First-principles data

amorphous indium tin zinc oxide (In:Sn:Zn = 4:1:1 in atomic ratio) with interstitial hydrogen, mean of the samples | HSE06 (relaxed in HSE06) (remark: a learned potential made the glass; the activation energy is too high, to judge by measurements on In-Ga-Zn oxides) | long-range migration barrier from the deepest site (charge +1) 1.35 eV
interstitial H in amorphous In2O3 (in cells of 150 atoms), 150-atom model no. 5 | HSE (remark: a learned potential made the glass; the activation energy is too high, to judge by measurements on In-Ga-Zn oxides) | long-range migration barrier from the deepest site (charge +1) 1.27 eV
interstitial H in amorphous Sn-Zn oxide (Sn:Zn = 1:2), 154-atom sample no. 1 | DD-PBE0 (remark: a learned potential made the glass; the activation energy is too high, to judge by measurements on In-Ga-Zn oxides) | long-range migration barrier from the deepest site (charge +1) 1.33 eV
interstitial H in amorphous In-Sn oxide (In:Sn = 5:1), mean over samples | DD-PBE0 (remark: a learned potential made the glass; the activation energy is too high, to judge by measurements on In-Ga-Zn oxides) | long-range migration barrier from the deepest site (charge +1) 1.41 eV
H at an interstitial site in amorphous In-Si oxide (In:Si = 14:1 at. ratio), 152-atom model no. 6 | HSE06 (relaxed in HSE06) (remark: a learned potential made the glass; the activation energy is too high, to judge by measurements on In-Ga-Zn oxides) | long-range migration barrier from the deepest site (charge +1) 1.46 eV
amorphous indium tungsten zinc oxide (In:W:Zn = 3:1:2 in atomic ratio) with interstitial hydrogen, 155-atom model no. 2 | HISS (remark: a learned potential made the glass; the activation energy is too high, to judge by measurements on In-Ga-Zn oxides) | long-range migration barrier from the deepest site (charge +1) 1.18 eV
O-site vacancy in amorphous quaternary In–Ga–Zn–O, In:Ga:Zn = 3:1:2, 168-atom model no. 3 | HISS (remark: a learned potential made the glass; not checked against measurements; corrected for the glass's own relaxation) | long-range migration barrier from the deepest site (charge +2) 1.59 eV
amorphous indium aluminum zinc oxide (In:Al:Zn = 3:1:2 in atomic ratio) with interstitial hydrogen, 154-atom model no. 5 | HSE (remark: a learned potential made the glass; the activation energy is too high, to judge by measurements on In-Ga-Zn oxides) | long-range migration barrier from the deepest site (charge +1) 1.27 eV
amorphous indium silicon zinc oxide (In:Si:Zn = 3:1:2 in atomic ratio) with interstitial hydrogen, 145-atom model no. 3 | HSE06 (relaxed in HSE06) (remark: a learned potential made the glass; the activation energy is too high, to judge by measurements on In-Ga-Zn oxides) | long-range migration barrier from the deepest site (charge +1) 1.11 eV
amorphous indium hafnium zinc oxide (In:Hf:Zn = 3:1:2 in atomic ratio) with interstitial hydrogen, 145-atom model no. 6 | DD-PBE0 (remark: a learned potential made the glass; the activation energy is too high, to judge by measurements on In-Ga-Zn oxides; corrected for the glass's own relaxation) | long-range migration barrier from the deepest site (charge +1) 1.70 eV
H at an interstitial site in amorphous Ga-Zn oxide (Ga:Zn = 1:5 at. ratio), 150-atom model no. 2 | HISS (remark: a learned potential made the glass; the activation energy is too high, to judge by measurements) | long-range migration barrier from the deepest site (charge +1) 1.79 eV
interstitial H in amorphous In-Ga-Sn-Zn oxide (In:Ga:Sn:Zn = 2:1:1:2), 145-atom sample no. 6 | DD-PBE0 (remark: a learned potential made the glass; the activation energy is too high, to judge by measurements on In-Ga-Zn oxides) | long-range migration barrier from the deepest site (charge +1) 1.66 eV
H at an interstitial site in amorphous In-Ge oxide (In:Ge = 5:1 at. ratio), 155-atom model no. 4 | HSE06 (relaxed in HSE06) (remark: a learned potential made the glass; the activation energy is too high, to judge by measurements on In-Ga-Zn oxides) | long-range migration barrier from the deepest site (charge +1) 1.21 eV